ReWNb2Se8 (space group Pmm2), Ta substituting for Re, substitution level 1/4; r2SCAN (remark: doubtful); total spin moment per cell: 6.467 Bohr magnetons